Simulation summary

formula & space group & system & theory & result \\
\hline
orthorhombic BeFH & I2$_{1}$2$_{1}$2$_{1}$ & -2% biaxial strain in the (100) plane & rVV10 & E$_{strained}$ − E$_{unstrained}$ 2.447 meV per atom; average in-plane normal stress (+ tensile, − compressive) -1.468 GPa \\
orthorhombic MoN$_{5}$Nb$_{4}$ & Amm2 & - & PBEsol & DOS within ~0.2 eV of E$_{F}$ 0.271 states/eV per atom; G$_{VRH}$ 231.1 GPa; Young's modulus (Voigt–Reuss–Hill average) 567.4 GPa; ν (Hill average) 0.228; v$_{L}$ (polycrystal) 8.776 km/s; transverse acoustic velocity v$_{T}$ in polycrystalline form 5.211 km/s \\